With PET-OMat-S (machine-learned potential), we obtain for Fe2Ni7 (P-62m, no. 189) ((10-10) biaxial strain, ε = -1.2%) an energy relative to the unstrained structure of 3.596 meV per atom and an average in-plane normal stress (+ tensile, − compressive) of -4.439 GPa.